Simulation summary

[MACE-MPA-0 (machine-learned potential)] monoclinic GaZn2Au8 (space group C2/m, no. 12) (remark: without LO-TO splitting): highest-frequency Γ mode without LO–TO splitting = 160 cm^-1